Computed values

Q: What does DFT (r2SCAN) give for Mo6Ta [I4/mmm]?
A: The DOS at EF with SOC is 0.38 per eV per atom.

Task: estimate the DFT (r2SCAN) result for AlPd5Ta [P4/mmm].
Answer: DOS at EF with SOC 0.34 per eV per atom